a 4-layer stack of WS2 in AbA BcB AbA BaB stacking, sites lettered from the bottom, anions in capitals by r²SCAN+rVV10 (remark: not checked against measurements) → mean electrostatic potential at layer 2's atoms minus layer 1's (from the bottom) -46.2 mV, electron transfer upward from layer 1 to layer 2 1.63 ×10¹² cm⁻², mean electrostatic potential at layer 3's atoms minus layer 2's (from the bottom) 54.1 mV, electron transfer upward from layer 2 to layer 3 -1.70 ×10¹² cm⁻², mean electrostatic potential at layer 4's atoms minus layer 3's (from the bottom) -7.1 mV, electron transfer upward from layer 3 to layer 4 0.10 ×10¹² cm⁻²
a 5-layer stack of MoS2 in AbA CaC AbA BaB AcA stacking, sites lettered from the bottom, anions in capitals by HSE06 on r²SCAN+rVV10 geometries (remark: not checked against measurements) → mean electrostatic potential at layer 2's atoms minus layer 1's (from the bottom) 56.4 mV, mean electrostatic potential at layer 3's atoms minus layer 2's (from the bottom) -51.1 mV, mean electrostatic potential at layer 4's atoms minus layer 3's (from the bottom) -1.0 mV, mean electrostatic potential at layer 5's atoms minus layer 4's (from the bottom) -56.2 mV
7L MoSe2 (AbA BcB CaC AbA BcB CaC AbA), anion positions in capital letters, lowest atomic plane first by DFT (LDA) (remark: not checked against measurements) → mean electrostatic potential at layer 2's atoms minus layer 1's (from the bottom) -53.7 mV, mean electrostatic potential at layer 3's atoms minus layer 2's (from the bottom) -69.2 mV, mean electrostatic potential at layer 4's atoms minus layer 3's (from the bottom) -69.2 mV, mean electrostatic potential at layer 5's atoms minus layer 4's (from the bottom) -69.3 mV, mean electrostatic potential at layer 6's atoms minus layer 5's (from the bottom) -69.3 mV, mean electrostatic potential at layer 7's atoms minus layer 6's (from the bottom) -81.5 mV
5-layer stack of WSe2 in AbA BcB CaC BcB CbC stacking, anion positions in capital letters, lowest atomic plane first by HSE06 on r²SCAN+rVV10 geometries (remark: not checked against measurements) → mean electrostatic potential at layer 2's atoms minus layer 1's (from the bottom) -37.1 mV, mean electrostatic potential at layer 3's atoms minus layer 2's (from the bottom) -44.5 mV, mean electrostatic potential at layer 4's atoms minus layer 3's (from the bottom) 43.8 mV, mean electrostatic potential at layer 5's atoms minus layer 4's (from the bottom) -7.2 mV
4-layer stack of InSe in AbbA BccB AbbA BccB stacking, anion positions in capital letters, lowest atomic plane first by HSE06 on r²SCAN+rVV10 geometries (remark: not checked against measurements) → mean electrostatic potential at layer 2's atoms minus layer 1's (from the bottom) 13.1 mV, mean electrostatic potential at layer 3's atoms minus layer 2's (from the bottom) 0.4 mV, mean electrostatic potential at layer 4's atoms minus layer 3's (from the bottom) -13.2 mV
5-layer stack of BN in Ab Bc Ca Bc Ca stacking, anion positions in capital letters, lowest atomic plane first by rev-vdW-DF2 with spin-orbit coupling (remark: not checked against measurements) → mean electrostatic potential at layer 2's atoms minus layer 1's (from the bottom) 163.1 mV, mean electrostatic potential at layer 3's atoms minus layer 2's (from the bottom) 137.2 mV, mean electrostatic potential at layer 4's atoms minus layer 3's (from the bottom) -131.9 mV, mean electrostatic potential at layer 5's atoms minus layer 4's (from the bottom) 102.9 mV
3-layer stack of H-MoTe2 in AbA CaC AcA stacking, anion positions in capital letters, lowest atomic plane first by DFT (LDA) (remark: not checked against measurements) → mean electrostatic potential at layer 2's atoms minus layer 1's (from the bottom) 77.5 mV, mean electrostatic potential at layer 3's atoms minus layer 2's (from the bottom) -10.6 mV
stack of α-In2Se3-type Ga2Se3 (fourfold side up), α-In2Se3-type Ga2Se3 (fourfold side down) and α-In2Se3-type Ga2Se3 (fourfold side down) (bottom to top) in AcBbA BcCaB CaAbC stacking, anion positions in capital letters, lowest atomic plane first by optB86b-vdW (remark: not checked against measurements; rough, as the gap is nearly or fully closed) → mean electrostatic potential at layer 2's atoms minus layer 1's (from the bottom) 84.4 mV, mean electrostatic potential at layer 3's atoms minus layer 2's (from the bottom) -833.5 mV